| crystal | case | method | remark | DW energy [mJ/m²] | Peierls energy barrier for one-step translation of the whole domain wall [mJ/m²] | difference in polarization between the domains on either side of the wall [μC cm⁻²] |
|---|---|---|---|---|---|---|
| 180° polarization domain wall on (31-40) in wurtzite-structure BeO | stepped IDB* (a kink each 3½ cells), propagating through movement of those kinks | DFT-r2SCAN | not checked against measurements | 237.2 | 142.1 | 247.8 |